Computed values

DD-PBE0 on HSE06 geometries gives Ir_Ga in β-Ga2O3 (C2/m, No. 12) (charge +1, spin 1/2, on the Ga site with 6 O at a mean 2.00 Å, about Cs symmetry, nucleus: Ga with 4 O at 1.82 to 1.88 Å, 3.37 Å from the atom with the most spin, mean of 2 alike) (remark: the sign means little, as η is near 1) a CQ(⁶⁹Ga) of -21.5 MHz.
DD-PBE0 on HSE06 geometries predicts that the (Al_Ga + Zn_Ga) complex in wurtzite GaN (P6_3mc, No. 186) (charge 0, spin 1/2, about C1 symmetry, nucleus: Ga with 4 N at 1.93 to 1.96 Å, 1.95 Å from the atom with the most spin, the 2nd highest in isotropic coupling's size of 3 such) has a CQ(⁶⁹Ga) of 12.3 MHz and a net spin within the atom's Voronoi cell of -0.005 electrons.